Calculated properties

[mBEEF] LiAs₃O₈ (#12) (remark: doubtful: it relaxed to a cell whose proportions differ from the given one's by over 8%): formation energy = -1.47 eV atom⁻¹
[DFT (r2SCAN)] K₃AgH₄ (#44): formation energy = -0.16 eV atom⁻¹
[PET-MAD-S 1.6 (machine-learned potential)] HfZr₃Si₂C₆ (#156): average volume per atom = 14.4 A^3/atom
[hybrid DFT (HSE06)] MgAg₂SiTe₄ (#121), -1.5% uniaxial strain along [110]: theoretical minimum direct energy gap = 1.395 eV, orientationally averaged effective hole mass (harmonic average) = 0.312 m_e, energy relative to the unstrained structure = 0.992 meV/atom, uniaxial tensile stress (negative in compression) = -0.652 GPa
[DFT (PBEsol)] Zr₁₂Al₅InN₆ (#189): density of states N(E) averaged over approximately EF ± 0.4 eV = 0.380 states/eV per atom
[DFT (r2SCAN)] Ta₂Pt₂SiGe (#6): density of states N(E) averaged over approximately EF ± 0.2 eV = 0.340 states/eV per atom
[SevenNet-0 (machine-learned potential)] Au₂AgCu₂In (#156) (remark: without LO-TO splitting): highest optical phonon frequency at Γ = 158 cm^-1
[DFT (PBEsol)] MgYNO (Pca21): electron effective mass m* = 0.23 m_e
[hybrid DFT (HSE06)] Ba₂InBiP (#11), at 0.5 GPa: density of states N(E) averaged over approximately EF ± 0.2 eV = 0.342 states/eV per atom
[HSE06@PBE] Mg4S2SeTe (P3m1): theoretical minimum direct energy gap = 2.235 eV
[PET-OMat-S (machine-learned potential)] ZrCoSi (#186): compression modulus = 152 GPa
[DFT (PBEsol)] Sn₃Be₂Se₄Te (#160): theoretical energy band gap = 0.00 eV